{"formula": "a-WO₃ surface (4.1 OH nm⁻²) representing the native oxide of tungsten", "case": "reaction [C2H3O2]* + HfCl4 → Cl* + [C2H3O2]HfCl3 at a full inhibitor layer of acetic acid (bound by AcOH + OH* → C2H3O2* + H2O; 3.4 per nm²), 10 Pa gas pressure, 1.46 nm² cell", "xc": "transition-state theory on HSE06-D3(BJ)//r²SCAN+rVV10", "remark": "not checked against measurements; an unconfirmed saddle; one patch of a glass that a learned potential made; with estimated vibrations", "base-10 logarithm of the per-site net rate in s⁻¹ at 150 °C, assuming no competing reactions": -13.7, "base-10 logarithm of the per-site net rate in s⁻¹ at 250 °C, assuming no competing reactions": -9.3, "base-10 logarithm of the per-site net rate in s⁻¹ at 350 °C, assuming no competing reactions": -7.9}
{"formula": "amorphous Si3N4 with 4.3 NH2 and 4.3 NH per nm²", "case": "reaction N-H* + Hf(NO3)4 → N-Hf(NO3)3* + HNO3 at a full inhibitor layer of acetic acid (bound by AcOH + NH2* → C2H3O2* + NH3; 4.3 per nm²), less one molecule per cell,, 1.16 nm² cell, gas at 10 Pa", "xc": "transition-state theory on HSE06-D3(BJ)//r²SCAN+rVV10", "remark": "not checked against measurements; its edge-sharing tetrahedra may be unusually reactive; one patch of a glass that a learned potential made; the slab has a lower form; with estimated vibrations", "base-10 logarithm of the per-site net rate in s⁻¹ at 150 °C, assuming no competing reactions": -5.8, "base-10 logarithm of the per-site net rate in s⁻¹ at 250 °C, assuming no competing reactions": -5.4, "base-10 logarithm of the per-site net rate in s⁻¹ at 350 °C, assuming no competing reactions": -5.1}
{"formula": "bare Cu(111)", "case": "reaction MoCl5 → MoCl4* + Cl* at a full inhibitor layer of 3-hexyne (bound by hexyne → C6H9* + ½ H2; 2.7 per nm²), less one molecule per cell,, 1.48 nm² cell, gas at 10 Pa", "xc": "transition-state theory on optB88-vdW//r²SCAN+rVV10", "remark": "not checked against measurements; an unconfirmed saddle; the inhibitors move aside, over an unknown barrier; the product can fall back, so it assumes a further step that takes 1 s; with estimated vibrations", "base-10 logarithm of the per-site net rate in s⁻¹ at 250 °C, assuming no competing reactions": -1.4, "base-10 logarithm of the per-site net rate in s⁻¹ at 400 °C, assuming no competing reactions": -1.0, "base-10 logarithm of the per-site net rate in s⁻¹ at 550 °C, assuming no competing reactions": -0.7}
{"formula": "amorphous TiO2 with 4.1 OH per nm²", "case": "reaction C4H12NOSi* + H* → C4H13NOSi at a full inhibitor layer of bis(dimethylamino)dimethylsilane (bound by SiMe2(NMe2)2 + H* → SiC4H12N* + C2H7N; 2.0 per nm²), 1.46 nm² cell", "xc": "transition-state theory on r²SCAN+rVV10", "remark": "this method missed its lab check on layers' densities and losses; a higher saddle may lie on the way; one patch of a glass that a learned potential made; the loss may only thin the layer", "base-10 logarithm of the per-site net rate in s⁻¹ at 150 °C, assuming no competing reactions": 2.2, "base-10 logarithm of the per-site net rate in s⁻¹ at 250 °C, assuming no competing reactions": 4.5, "base-10 logarithm of the per-site net rate in s⁻¹ at 350 °C, assuming no competing reactions": 5.7, "base-10 logarithm of the per-site net rate in s⁻¹ at 450 °C, assuming no competing reactions": 6.6}
{"formula": "amorphous SiO₂ with 4.1×10¹⁴ OH/cm²", "case": "reaction O-H* + Hf(NEtMe)4 → O-Hf(NEtMe)3* + HNEtMe (Hf(NEtMe)4 = tetrakis(ethylmethylamido)hafnium) at a full inhibitor layer of bis(dimethylamino)dimethylsilane (bound by SiMe2(NMe2)2 + H* → SiC4H12N* + C2H7N; 2.1 per nm²), less one molecule per cell,, 10 Pa gas pressure, 1.45 nm² cell", "xc": "transition-state theory on r²SCAN+rVV10", "remark": "not checked against measurements; one patch of a glass that a learned potential made; the reference layer relaxed to a lower form; the slab has a lower form; with estimated vibrations", "base-10 logarithm of the per-site net rate in s⁻¹ at 150 °C, assuming no competing reactions": 3.5, "base-10 logarithm of the per-site net rate in s⁻¹ at 250 °C, assuming no competing reactions": 2.3, "base-10 logarithm of the per-site net rate in s⁻¹ at 350 °C, assuming no competing reactions": 1.4}
{"formula": "clean (110) facet of Mo", "case": "reaction MoOCl4 → MoOCl3* + Cl* at a full inhibitor layer of pyridine (bound by pyridine → C5H4N* + ½ H2; 4.6 per nm²), 10 Pa gas pressure, 1.54 nm² cell", "xc": "transition-state theory on rev-vdW-DF2//r²SCAN+rVV10", "remark": "not checked against measurements; a higher saddle may lie on the way; each molecule is taken to wait as the bound ion; from a constrained structure, not a true saddle; the adsorbed precursor is ionized, so this holds only at about one per cell; the product can fall back, so it assumes a further step that takes 1 s; the top may be a constrained point on the way into the layer; with estimated vibrations", "base-10 logarithm of the per-site net rate in s⁻¹ at 250 °C, assuming no competing reactions": -8.4, "base-10 logarithm of the per-site net rate in s⁻¹ at 400 °C, assuming no competing reactions": -3.9, "base-10 logarithm of the per-site net rate in s⁻¹ at 550 °C, assuming no competing reactions": -2.8}
{"formula": "amorphous Al2O3 with 7.2 OH per nm²", "case": "reaction [C4H12NSi]* + Mo(CO)6 → [C4H12NSi]Mo(CO)5* + CO at a full inhibitor layer of bis(dimethylamino)dimethylsilane (bound by SiMe2(NMe2)2 + H* → SiC4H12N* + C2H7N; 1.8 per nm²), 1.11 nm² cell, gas at 10 Pa", "xc": "transition-state theory on ωB97M-V//r²SCAN+rVV10", "remark": "not checked against measurements; an unconfirmed saddle; one patch of a glass that a learned potential made; the slab has a lower form; with estimated vibrations", "base-10 logarithm of the per-site net rate in s⁻¹ at 150 °C, assuming no competing reactions": -17.6, "base-10 logarithm of the per-site net rate in s⁻¹ at 250 °C, assuming no competing reactions": -14.4, "base-10 logarithm of the per-site net rate in s⁻¹ at 350 °C, assuming no competing reactions": -12.2}
{"formula": "clean (0001) facet of Ru", "case": "reaction TiI4 → TiI3* + I*, 10 Pa gas pressure, 1.01 nm² cell", "xc": "transition-state theory on rev-vdW-DF2//r²SCAN+rVV10", "remark": "this method missed its lab check on sticking probabilities; a lower path may exist; other bonds change too", "base-10 logarithm of the per-site net rate in s⁻¹ at 150 °C, assuming no competing reactions": 4.0, "base-10 logarithm of the per-site net rate in s⁻¹ at 250 °C, assuming no competing reactions": 4.0, "base-10 logarithm of the per-site net rate in s⁻¹ at 350 °C, assuming no competing reactions": 4.0, "base-10 logarithm of the per-site net rate in s⁻¹ at 450 °C, assuming no competing reactions": 3.9}